DFT results

Al7InB2N4As6 (Pm) was studied in PBEsol (remark: doubtful: the cell and its end members may not have kept one structure), where its mixing enthalpy with respect to R3m In4BN2As3 and R3m Al4BN2As3 equals -24.55 meV per atom.